Formula; Space group; Case; Functional; Remark; Result
Hf0.5Zr0.5O2/SiO2 on Si(001); -; "O atom (bonded to 1 Si at 1.67 Å, 1 Hf at 2.01 Å and 1 Zr at 2.36 Å; at the SiO2/Hf0.5Zr0.5O2 interface nearest the channel's upper face) in a stack"; PBEsol ΔSCF on HSE06 geometries; "atoms' shifts narrowly missed their lab check; one small model of the interface; a final state kept from drawing electrons into an empty level"; "O 1s photoelectron peak shift in binding energy, zeroed at the mean line within the amorphous SiO₂ film on the channel's upper side -0.36 eV; O 1s binding energy shift due to initial-state effects, relative to the line averaged over the interior of the amorphous SiO₂ film on the channel's upper side 0.37 eV; core-hole relaxation part of the O 1s chemical shift with respect to the interior average of the amorphous SiO₂ on the channel's upper surface -0.73 eV"
β-Si₃N₄; -; Ti substituting for Si, ground-state structure at each charge state q; r2SCAN meta-GGA; not checked against measurements; "(-/0) acceptor level above the valence band 3.20 eV; shift per unit pressure of the (0/-1) defect level measured from the valence band edge, ET − EV 16 meV/GPa; d(EC − ET)/dp, 0/-1 level -1 meV/GPa"
monoclinic HfO2; P21/c; La on Hf's site next to a vacancy of O, charge -2, spin 1/2, on the O site with 3 Hf at a mean 2.08 Å, about C1 symmetry, nucleus: Hf with 6 O at 2.03 to 2.31 Å, 3.24 Å from the atom with the most spin; HSE06 hybrid DFT; "hardly checked against measurements for such a metal; the orbital term is left out, and may be large; the isotropic part lacks core polarization"; "principal component of A(¹⁷⁷Hf) with the smallest absolute value -23.7 MHz; principal component of A(¹⁷⁷Hf) with the second-largest magnitude -26.9 MHz; hafnium-177 hyperfine interaction tensor eigenvalue farthest from zero -33.2 MHz"
diamond cubic Si; Fd-3m; Sb on Si's site next to interstitial F, charge 0, C3v symmetry; HSE06 at r2SCAN's lattice; -; defect bond length d_F-Si from a single-k-point calculation in the 64-site supercell 1.748 Å
a Ga dangling bond (backed by three N) near the interface of SiO2 on the polar faces of GaN; -; 0.7 Å into the GaN from interface 1, the Ga face, (0001), of GaN against SiO2, total charge 0, reaction: Ga• + NH3 → Ga-NH2 + H; LC-ωPBE + transition-state theory with a kT/h prefactor; "one path at one site in one model; the dangling bond's spin starts on another atom; the released atom ends up bonded, not free; not checked against measurements"; "base-10 logarithm of the zero-point-corrected forward rate in s⁻¹ at 125 °C -2.5; base-10 logarithm of the zero-point-corrected forward rate in s⁻¹ at 400 °C 4.1"
amorphous InGaZnO4 (cooled at 270 K/ps); -; Zn atom (bonded to 3 O at 1.84 to 1.97 Å), defect-free, quenched sample 3; r2SCAN with semicore states; "such values missed their lab check; a learned potential made the glass"; C_Q (e²qQ/h) of ⁶⁷Zn 48.9 MHz
reaction Ti(C₂H₅)I₃* + H* → TiI₃* + C₂H₆* on Al-terminated γ-TiAl(110); -; -; harmonic transition-state theory on optB88-vdW//rev-vdW-DF2; "the same calculation in rev-vdW-DF2 missed its lab check on barriers; a much lower path may exist"; "common logarithm of the rate constant of the forward reaction in s⁻¹ per site, at 200 °C and unit coverages -2.1; common logarithm of the rate constant of the forward reaction in s⁻¹ per site, at 300 °C and unit coverages 0.6; common logarithm of the rate constant of the forward reaction in s⁻¹ per site, at 400 °C and unit coverages 2.5; log10(k_rev/s⁻¹) at 300 °C, per site at unit coverages -1.8"
Ga₂O₃ in the amorphous phase; -; "O atom (bonded to 3 Ga; 3.89 Å from the defect) at interstitial H (charge +1; as a hydroxyl; nearest metals Ga at 2.3 Å, Ga at 2.4 Å, Ga at 2.4 Å, Ga at 2.8 Å and Ga at 3.0 Å)"; HSE06 on r2SCAN geometries; "such values missed their lab check; a learned potential made the glass"; C_Q (e²qQ/h) of ¹⁷O 5.02 MHz
amorphous InGaZnO_x (In/Ga/Zn molar ratio 1/3/6); -; "Ga atom (neighbours O at 1.85, 1.86 and 1.91 Å; H at 1.54 Å; nearest metal Zn at 3.01 Å; 1.54 Å from the defect) at an O vacancy holding one H (charge -1; as H on metal; the missing O was bonded to 1 In, 1 Ga and 1 Zn; nearest metals Ga at 2.1 Å, Zn at 2.3 Å, Zn at 3.1 Å, In at 3.4 Å and Zn at 3.5 Å)"; r2SCAN ΔSCF; "not checked against measurements; a learned potential made the glass; it may ionize in a larger cell; metals trap two of the electrons, and in HSE06 such forms are almost never as stable as charge +1; without the cell's charged background, about 0.2 eV higher per unit of positive charge"; EB(Ga 2p) − ⟨EB(Ga 2p, defect-free film)⟩ -0.04 eV
bare Cu(111); -; "tetrakis(dimethylamido)zirconium adsorbed on a full inhibitor layer of butanethiol (bound by BuSH → C4H9S* + ½ H2; 6.1 per nm²), 1.48 nm² cell, gas at 10 Pa"; transition-state theory on rev-vdW-DF2//r2SCAN+rVV10; "not checked against measurements; with estimated vibrations"; log10 θeq of the intact molecule at 250 °C, neglecting reactions -11.8
O-vacancy defect in a-In-Ga-Zn-O of metal composition In:Ga:Zn = 1:2:1 (atomic); -; averaged over O sites coordinated by 1 In, 1 Ga and 1 Zn; r2SCAN meta-GGA; "a learned potential made the glass; not checked against measurements"; energy referenced to the average over O sites, charge +2 0.02 eV
amorphous SiO₂ with a methylated surface, used as a model of SiOCH, having 2.8 Si-CH₃ and 1.4 OH per square nanometer; -; "reaction Ru(tmm)(CO)3 → Ru(tmm)(CO)2* + CO (Ru(tmm)(CO)3 = tricarbonyl(trimethylenemethane)ruthenium) at a full inhibitor layer of acetic acid (bound by AcOH + OH* → C2H3O2* + H2O; 0.7 per nm²), 1.45 nm² periodic slab, gas held at 10 Pa"; transition-state theory on r2SCAN+rVV10; "not checked against measurements; one patch of a glass that a learned potential made; the slab may have a lower form; with estimated vibrations"; "Ea,des of the gaseous product at 250 °C (Arrhenius) 0.11 eV; log10 of the product desorption prefactor in s⁻¹ (250 °C) 14.0; log10 of the first-order rate constant for desorption of the gaseous product in s⁻¹ at 250 °C 12.9"
elementary step SiH₂* + * → SiH* + H* on Ru(101̄1); -; -; optB88-vdW//rev-vdW-DF2; not checked against measurements; reaction energy for separately adsorbed reactants and products -0.81 eV
hydroxylated MgO(111), with 13.1 bridging OH per nm²; -; "band of the symmetric Hf-Cl stretch of Cl bonded to Hf (mixed with the motion of the slab's own bonds; one mode per cell) at the reacting site after the step O-H* + HfCl4 → O-HfCl3* + HCl, 0.9 nm² per periodic cell"; GGA-PBEsol; "not checked against measurements; the product may have lower forms; less sure, as it couples to atoms that were held; rough, from few k-points"; infrared band strength per cell, summed over the two in-plane axes 48 km/mol
hexagonal VSi₂ (vanadium silicide); P6₂22; random distribution of vanadium vacancies, concentration 10% on the vanadium sublattice, 3.2 per 100 sites overall; GGA-PBEsol; -; "volumetric mass density 4.58 g cm⁻³; relative volume difference from the pristine crystal with the same number of sites (uncertain by 0.5 percentage points or more) -0.7 %"
4H-SiC; -; Ge substituting for C, 4H, hexagonal C site, charge state +1, 1 unpaired electron; GGA-PBEsol; rough, as its electronic state depends on the k-points; "shortest Ge–Si interatomic distance 2.19 Å; Ge–Si distance (2nd to 4th nearest Si atoms) 2.20 Å"
orthorhombic MoN (molybdenum nitride); Pnma; vacancy-mediated Co diffusion, substituting for Mo, with an Mo vacancy partner, cell setting b < c < a; PBEsol on r2SCAN geometries; "the same calculation in r2SCAN missed its lab check; the perfect host can distort, which makes this less sure"; Ea for diffusion at constant cv 2.35 eV
Mo; Im-3m; Ta migration by the vacancy mechanism, path: the lowest for long-range travel, on Mo's site, paired with a vacancy of Mo; RPBE; "a rival form or path lies close; the same calculation in PBEsol missed its lab check"; "lowest eigenvalue of the saddle-point elastic dipole tensor relative to the orientation-averaged ground state (positive for lattice expansion) -3.8 eV; middle principal value of the elastic dipole difference between the transition state and the orientational average of the ground state, positive for expansion 2.2 eV; largest principal value of the saddle-point elastic dipole tensor relative to the orientationally averaged ground-state dipole tensor (positive for lattice expansion) 2.9 eV"
gaseous Zr(NMe2)(OH); -; name: (dimethylamido)(hydroxo)zirconium; ωB97M-V//ωB97X-D3(BJ); "a ground state's spin is unsure; spin-contaminated"; "Zr 5s character of the orbital vacated on vertical ionization 53 %; Zr 4d character of the orbital vacated on vertical ionization 37 %; contribution from outside the free atoms' occupied shells to the orbital emptied by vertical ionisation 7 %; root-mean-square orbital radius r_rms of the electron removed by vertical ionization 1.9 Å"
Al(CH₃)I₂* → Al(CH₃)I* + I* on Al/Sc-terminated Al₃Sc(111); -; -; harmonic transition-state theory on optB88-vdW//rev-vdW-DF2; the same calculation in rev-vdW-DF2 missed its lab check on barriers; "log10 of the rate constant of the forward reaction in s⁻¹ at 200 °C 12.2; log10 of the rate constant of the forward reaction in s⁻¹ at 300 °C 12.3; log10 of the rate constant of the forward reaction in s⁻¹ at 400 °C 12.3; log10(k_rev/s⁻¹) at 300 °C, per site at unit coverages 10.9; log10 of the reaction probability per incident gas molecule at 300 °C 0.0"
amorphous Ta₂O₅ with 4.7 OH/nm²; -; "reaction O-[C3H9Si]* + MoO2Cl2 → O-MoOCl2(O[C3H9Si])* at a full inhibitor layer of (dimethylamino)trimethylsilane (bound by SiMe3(NMe2) + H* → SiC3H9* + C2H7N; 3.9 per nm²), 1.27 nm² periodic slab, gas held at 10 Pa"; transition-state theory on optB88-vdW//r2SCAN+rVV10; "not checked against measurements; one patch of a glass that a learned potential made; the product can fall back, so it assumes a further step that takes 1 s; the slab has a lower form; with estimated vibrations"; "base-10 logarithm of the per-site net rate in s⁻¹ at 250 °C, assuming no competing reactions -20.3; base-10 logarithm of the per-site net rate in s⁻¹ at 400 °C, assuming no competing reactions -17.6; base-10 logarithm of the per-site net rate in s⁻¹ at 550 °C, assuming no competing reactions -17.1"
Tl segregated at the Σ5 (310)[001] symmetric tilt grain boundary in fcc Au; -; area per solute atom of 0.54 nm²; GGA-PBEsol; the same calculation in r2SCAN missed its lab check; segregation energy at the most stable site, relative to a substitutional site in bulk Au (negative = favorable segregation) -0.78 eV
monoclinic P21/c phase of HfO₂ with 3.12 cat.% Si and an uncompensated O-vacancy site fraction of 3.12%; -; unstressed, disorder represented by a single Hf₃₁SiO₆₂ quasirandom cell; DFT-LDA; not checked against measurements; "εr^S (static, mean) 18.2; average ion-clamped dielectric constant ε∞ 5.35; lowest eigenvalue of the clamped static dielectric tensor 14.5; median principal value of the static relative permittivity tensor, constant strain 18.1; maximum principal static dielectric constant, strain-clamped 22.0"
initially bare Ir(111), after adsorbing 11.8 H per nm²; -; 0.76 nm² cell; rev-vdW-DF2//r2SCAN+rVV10; r2SCAN+rVV10 missed its lab check on level shifts; "electron work function 5.36 eV; change in surface work function compared with the surface before modification -0.41 eV"